DFT results

1. CaInBi (space group Pnma): r2SCAN+rVV10 mean Bader charge (Ca) 1.39 e, mean Bader charge (In) -0.06 e, mean Bader charge (Bi) -1.33 e
2. La-Pd-Au-In compound LaPdAuIn (space group R3m): DFT (r2SCAN) mean Bader charge (La) 1.60 e, mean Bader charge (Pd) -0.84 e, mean Bader charge (Au) -1.08 e, mean Bader charge (In) 0.31 e
3. filled skutterudite EuPt4Ge12: DFT (r2SCAN) mean Bader charge (Eu) 1.44 e, mean Bader charge (Pt) -0.99 e, mean Bader charge (Ge) 0.21 e
4. LaRh6P4 (lanthanum rhodium phosphide) (space group P-6m2): DFT (r2SCAN) mean Bader charge (La) 1.58 e, mean Bader charge (Rh) -0.11 e, mean Bader charge (P) -0.22 e
5. SrLa2Mn2O7 (space group I4mm): r2SCAN+U mean Bader charge (Sr) 1.59 e, mean Bader charge (La) 2.13 e, mean Bader charge (Mn) 1.78 e, mean Bader charge (O) -1.35 e
6. Sc6GeAs3S2 (space group C2/m): DFT (r2SCAN) mean Bader charge (Sc) 1.66 e, mean Bader charge (Ge) -1.81 e, mean Bader charge (As) -1.72 e, mean Bader charge (S) -1.50 e
7. MgGaAl3 (space group P21/m): DFT (r2SCAN) mean Bader charge (Mg) 1.55 e, mean Bader charge (Ga) -1.69 e, mean Bader charge (Al) 0.05 e
8. AlPoAt (space group P2_1/c): r2SCAN+rVV10 mean Bader charge (Al) 1.82 e, mean Bader charge (Po) -1.15 e, mean Bader charge (At) -0.68 e
9. Mn-Pt-Zn compound MnPtZn (space group Imm2): DFT (r2SCAN) mean Bader charge (Mn) 0.82 e, mean Bader charge (Pt) -1.10 e, mean Bader charge (Zn) 0.28 e
10. MgZr4Ir5 (space group P4/mmm): DFT (r2SCAN) mean Bader charge (Mg) 1.61 e, mean Bader charge (Zr) 1.75 e, mean Bader charge (Ir) -1.72 e
11. β-silver selenide: DFT (r2SCAN) mean Bader charge (Ag) 0.29 e, mean Bader charge (Se) -0.58 e
12. Tm2Si2O7 (space group C2/m): DFT (r2SCAN) mean Bader charge (Tm) 2.27 e, mean Bader charge (Si) 3.33 e, mean Bader charge (O) -1.60 e
13. FrCo2F6 (francium cobalt fluoride) (space group Imma): r2SCAN+U mean Bader charge (Fr) 0.96 e, mean Bader charge (Co) 1.79 e, mean Bader charge (F) -0.76 e
14. silver(II) fluorosulfate (AgS2O6F2) (space group P2_1/c): DFT (r2SCAN) mean Bader charge (Ag) 1.21 e, mean Bader charge (S) 4.08 e, mean Bader charge (O) -1.32 e, mean Bader charge (F) -0.72 e
15. Ta4Rh5Zn (space group P4/mmm): DFT (r2SCAN) mean Bader charge (Ta) 1.14 e, mean Bader charge (Rh) -0.99 e, mean Bader charge (Zn) 0.39 e
16. Sc-Zn-In compound ScZnIn (space group P6_3/mmc): DFT (r2SCAN) mean Bader charge (Sc) 1.40 e, mean Bader charge (Zn) -0.57 e, mean Bader charge (In) -0.83 e
17. HoCrB4 (holmium chromium boride) (space group Pbam): DFT (r2SCAN) mean Bader charge (Ho) 1.67 e, mean Bader charge (Cr) 0.90 e, mean Bader charge (B) -0.64 e
18. Fr2LiAlAs2 (francium lithium aluminum arsenide) (space group Ibam): r2SCAN+rVV10 mean Bader charge (Fr) 0.68 e, mean Bader charge (Li) 0.87 e, mean Bader charge (Al) 1.96 e, mean Bader charge (As) -2.10 e
19. Ca-Ga-Al compound Ca6Ga5Al (space group Cmmm): DFT (r2SCAN) mean Bader charge (Ca) 1.30 e, mean Bader charge (Ga) -1.32 e, mean Bader charge (Al) -1.15 e
20. Ca2FeNi3P4 (space group P-4m2): DFT (r2SCAN) mean Bader charge (Ca) 1.39 e, mean Bader charge (Fe) 0.51 e, mean Bader charge (Ni) -0.07 e, mean Bader charge (P) -0.77 e
21. palladium monotelluride (PdTe) (space group R3m): DFT (r2SCAN) mean Bader charge (Pd) -0.11 e, mean Bader charge (Te) 0.11 e
22. Li2In5 (space group P4/mbm): DFT (r2SCAN) mean Bader charge (Li) 0.86 e, mean Bader charge (In) -0.35 e
23. Ni8Ge2Si (space group Immm): DFT (r2SCAN) mean Bader charge (Ni) -0.08 e, mean Bader charge (Ge) 0.14 e, mean Bader charge (Si) 0.40 e
24. KAgCu2Cl4 (potassium silver copper chloride) (space group I222): r2SCAN+rVV10 mean Bader charge (K) 0.86 e, mean Bader charge (Ag) 0.58 e, mean Bader charge (Cu) 0.56 e, mean Bader charge (Cl) -0.64 e